First-principles data

Electron carriers in Sr₂ScTaS₆ (P2₁/c, No. 14) was studied in HSE06 + spin-orbit coupling, where its maximum S²σ/τ at room temperature equals 20 ×10¹⁰ W/(m K² s), its maximum S²σ/τ at 600 K equals 44 ×10¹⁰ W/(m K² s) and its maximum S²σ/τ at 900 K equals 64 ×10¹⁰ W/(m K² s).
Within HSE06 + spin-orbit coupling, hole carriers in Sr₂GeN₂ (Cmce, No. 64) is found to have a maximum S²σ/τ at room temperature of 3.4 ×10¹⁰ W/(m K² s), a maximum S²σ/τ at 600 K of 8.1 ×10¹⁰ W/(m K² s) and a maximum S²σ/τ at 900 K of 15 ×10¹⁰ W/(m K² s).
Within HSE06 + spin-orbit coupling, hole carriers in barium orthotitanate (I4/mmm, No. 139) is found to have a maximum S²σ/τ at room temperature of 19 ×10¹⁰ W/(m K² s), a maximum S²σ/τ at 600 K of 44 ×10¹⁰ W/(m K² s) and a maximum S²σ/τ at 900 K of 57 ×10¹⁰ W/(m K² s).
Hole carriers in TbCuPb (P6₃mc, No. 186) was studied in HSE06, where its maximum S²σ/τ at room temperature equals 0.083 ×10¹⁰ W/(m K² s), its maximum S²σ/τ at 600 K equals 0.29 ×10¹⁰ W/(m K² s) and its maximum S²σ/τ at 900 K equals 0.72 ×10¹⁰ W/(m K² s).